Simulation summary

[HSE] MnRhCoAl (P4̄2m): net spin moment = 1.29 μB per atom
[HSE] Al₅PSb₄ (R3m), under biaxial strain of +0.5% in the (0001) plane: cell length a = 4.285 Å, cell parameter along the c axis = 52.19 Å, density = 3.918 g cm⁻³, mean nearest-neighbour distance = 2.581 Å, shortest Al–neighbor distance in the first coordination shell = 2.375 Å, longest Al bond length in the first coordination shell = 2.666 Å
[DFT-LDA] PbCdS₂ (P3m1) (remark: doubtful: it includes the strain energy of another functional's geometry): formation energy = -0.46 eV per atom
[GGA-PBEsol] paramontroseite VO2 (Pnma), -1% uniaxial strain along [001]: net spin moment = 0.33 μB per atom
[SevenNet-l3i5 (machine-learned potential)] Hf₄Fe₃Co (Pmmm): lowest optical phonon frequency at Γ (imaginary shown as negative) = 59.79 cm^-1
[WC] V₆C₃B (R3): near-Fermi-level density of states (DOS, window half-width ≈ 0.2 eV) = 0.558 states/eV per atom
[CHGNet 0.3.0 (machine-learned potential)] LaNi (Cmcm), under biaxial strain of +1% in the (001) plane: elastic strain energy = 0.425 meV per atom, mean in-plane stress (negative in compression) = 0.307 GPa
[HSE06+D3] C₂H₄N₂Se₂ (P2₁/c), under 0.5 GPa: computed E_g = 2.63 eV
[MACE-MPA-0 (machine-learned potential)] Ti₃Nb₂V₂ (C2/m): lowest optical phonon frequency at Γ (imaginary shown as negative) = 88.28 cm^-1
[r²SCAN] VMnFeGa (F4̄3m), under uniaxial strain of +1.2% in the [111] direction (remark: doubtful): uniaxial stress (+ tensile, − compressive) = 2.776 GPa
[HSE12s] ZrPt₆Cu (P4/mmm): computed E_g = 0.00 eV
[PET-OMat-S (machine-learned potential)] PdZnO₂ (R3̄m): elastic tensor component C44 = 43.32 GPa, Hill-averaged Poisson ratio = 0.332, longitudinal sound speed in the polycrystalline material = 5.331 km/s, aggregate shear-wave velocity V_S = 2.674 km/s, Θ_D (elastic) = 390.4 K
[PET-OMAD-S (machine-learned potential)] SrPtSbAs (Cm): aggregate shear-wave velocity V_S = 1.610 km/s, Θ_D (elastic) = 187.1 K
[r²SCAN] YCuAl₄Ge₂ (R3̄m): average volume per atom = 18.7 Å^3/atom
[MACE-MPA-0+D3(BJ) (machine-learned potential)] Zn₂OCl₂ (Fddd), under uniaxial strain of +1.5% in the [001] direction: elastic strain energy = 1.044 meV per atom, uniaxial stress (+ tensile, − compressive) = 1.338 GPa
[PET-OMat-S (machine-learned potential)] LuNiPb (P63mc): average volume per atom = 20.9 Å^3/atom